Within DFT-HSE06, cobalt replacing aluminum in YAl3N4 in Cm, #8 (an ordered alloy, on the 2a site with 4 N neighbours at a mean 1.96 Å) is found to have a r_min(Co–N), charge state q = +2 of 1.87 angstrom, a Co displacement from the ideal lattice site, charge state +2 of 0.05 angstrom, a r_min(Co–N), charge state q = +1 of 1.90 angstrom, a Co displacement from the ideal lattice site, charge state +1 of 0.12 angstrom, a r_min(Co–N), charge state q = 0 of 1.94 angstrom and a Co displacement from the ideal lattice site, charge state 0 of 0.03 angstrom.

Interstitial Co in wurtzite GaN in P63mc was studied in DFT-HSE06, where its r_min(Co–N), charge state q = +2 equals 2.00 angstrom and its r_min(Co–N), charge state q = +1 equals 2.12 angstrom.